DFT results

| compound | space group | case | method | remark | result |
|---|---|---|---|---|---|
| MoSiC₂ | R3m | - | DFT (PBE) | - | density of states within about 0.2 eV of the Fermi level 0.397 states/eV per atom; mean Fermi velocity 3.009 10⁵ m/s |
| ZrTaCN | R3m | (112̄0) slab, slab thickness = 4.8 Å | MS2 | - | density of states within about 0.2 eV of the Fermi level 0.470 states/eV per atom |
| B2 NiAl | Pm-3m | (110) surface, 12.2 Å film | DFT (PBE) | - | density of states within about 0.2 eV of the Fermi level 0.479 states/eV per atom |
| MnCoS₂ | P3̄m1 | (101̄0) slab, slab thickness = 11.3 Å | DFT (PBEsol) | - | density of states within about 0.2 eV of the Fermi level 0.629 states/eV per atom; spin polarisation near the Fermi level 18.39 %; largest spin moment on one atom 2.510 μB |
| LaRu₂P₂ | I4/mmm | - | DFT (PBEsol) | - | density of states within about 0.2 eV of the Fermi level 0.497 states/eV per atom |
| Hf₃TiC₂N₂ | P4mm | (1 1 0) slab, slab thickness = 9.1 Å | vdW-DF-C09 | - | density of states within about 0.2 eV of the Fermi level 0.197 states/eV per atom |
| FeCoB2 | Pmc21 | (010) surface, 11.7 Å film | DFT (PBEsol) | - | density of states within about 0.2 eV of the Fermi level 0.730 states/eV per atom; spin polarisation near the Fermi level -38.81 %; largest spin moment on one atom 2.056 μB |
| TiNbC2 | R-3m | - | DFT (PBE) | - | density of states within about 0.2 eV of the Fermi level 0.311 states/eV per atom; mean Fermi velocity 6.191 10⁵ m/s |
| ordered Hf₀.₅Ti₀.₅Si₂ | F222 | (1 1 0) slab, slab thickness = 8.4 Å | DFT (PBEsol) | - | density of states within about 0.2 eV of the Fermi level 0.588 states/eV per atom |
| orthorhombic chromium monoboride | - | (0 0 1) slab, slab thickness = 4.4 Å | WC | doubtful | density of states within about 0.2 eV of the Fermi level 1.229 states/eV per atom |
| Ti₂CN | R3̄m | - | DFT (r2SCAN) | - | density of states within about 0.2 eV of the Fermi level 0.312 states/eV per atom; mean Fermi velocity 6.339 10⁵ m/s |
| Ta₂Nb₂Mo₂C₃ | C2/m | - | DFT (PBEsol) | - | density of states within about 0.2 eV of the Fermi level 0.369 states/eV per atom |